DFT results

LaTiRuO6 [No. 149] | r²SCAN+U | mass per unit volume 5.34 g/cc | E_hull (compound itself excluded from the hull) -13 meV/atom
NiAs2S4 [P21/c] | r²SCAN+rVV10 | mass per unit volume 3.87 g/cc | E_hull (compound itself excluded from the hull) 68 meV/atom | cohesive energy Ec 3.56 eV/atom
Ba5Pb2Te4 [No. 166] | optB86b-vdW | mass per unit volume 5.89 g/cc | E_hull (compound itself excluded from the hull) 36 meV/atom | electronic DOS g(EF) 0.04 per eV per atom
Ga3ZrO6 [P21/c] | DFT-r2SCAN | mass per unit volume 5.95 g/cc | E_hull (compound itself excluded from the hull) 103 meV/atom | cohesive energy Ec 5.54 eV/atom
NiZnAsBr [No. 166] | r²SCAN+rVV10 | mass per unit volume 5.98 g/cc | E_hull (compound itself excluded from the hull) 77 meV/atom | cohesive energy Ec 3.26 eV/atom | electronic DOS g(EF) 0.26 per eV per atom
Th5CdAs2Se2 [No. 166] | r²SCAN+rVV10 | mass per unit volume 9.56 g/cc | cohesive energy Ec 5.76 eV/atom | electronic DOS g(EF) 0.779 per eV per atom
NiSc2SbO6 [No. 176] | r²SCAN+U+rVV10 | mass per unit volume 5.16 g/cc | E_hull (compound itself excluded from the hull) 231 meV/atom
Cr4Al [No. 166] | DFT-r2SCAN | mass per unit volume 5.91 g/cc | E_hull (compound itself excluded from the hull) -21 meV/atom | cohesive energy Ec 3.62 eV/atom
LaCBr [C2/m] | r²SCAN+rVV10 | mass per unit volume 5.07 g/cc | E_hull (compound itself excluded from the hull) 24 meV/atom | cohesive energy Ec 5.79 eV/atom | electronic DOS g(EF) 0.38 per eV per atom
Sr5V6O18 [No. 12] | DFT-r2SCAN | mass per unit volume 5.19 g/cc | E_hull (compound itself excluded from the hull) 71 meV/atom | cohesive energy Ec 5.98 eV/atom | electronic DOS g(EF) 0.27 per eV per atom
Cu2ZnMn(AsO4)2 [P21/m] | r²SCAN+U | mass per unit volume 5.21 g/cc | E_hull (compound itself excluded from the hull) 66 meV/atom
NbSiSe3 [No. 148] | r²SCAN+rVV10 | mass per unit volume 5.15 g/cc | E_hull (compound itself excluded from the hull) 131 meV/atom | cohesive energy Ec 4.59 eV/atom
γ-Ca2SiO4 [Pnma] | DFT-r2SCAN | mass per unit volume 2.98 g/cc | E_hull (compound itself excluded from the hull) -24 meV/atom | cohesive energy Ec 6.21 eV/atom; vs experiment: density = 2.97 g/cm³ (γ (olivine structure), 293 K)
YHfSnN3 [Pnma] | r²SCAN+rVV10 | mass per unit volume 7.58 g/cc | E_hull (compound itself excluded from the hull) 138 meV/atom | cohesive energy Ec 6.13 eV/atom
Ag2Zn2SiO5 [No. 72] | DFT-r2SCAN | mass per unit volume 5.75 g/cc | E_hull (compound itself excluded from the hull) 18 meV/atom | cohesive energy Ec 4.37 eV/atom
Ga2SiN3 [No. 164] | DFT-r2SCAN | mass per unit volume 5.00 g/cc | E_hull (compound itself excluded from the hull) 164 meV/atom | cohesive energy Ec 4.82 eV/atom